Computed values

Crystal	Case	Method	Remark	Core-level Cu 2p3/2 binding-energy shift (relative to the substrate's own line) [eV]
pristine Cu₂O(111)	surface Cu atom (bonded to O; 0.9 Å below the adsorbate-free surface's top heavy atom; one of 4 alike) beside reacted GaMe3 (split into C2H6Ga (on O) and CH3O (with O from the slab, with no bond to the surface)), adsorbed at an areal density of 0.81/nm²	HSE06 ΔSCF on r²SCAN+rVV10 geometries	its lab check passed, but had no case like this; another termination may be more stable; the surface is metastable, as it has a lower form; includes a rearrangement of the slab; other products may be lower; less sure for a transition metal in a compound	0.03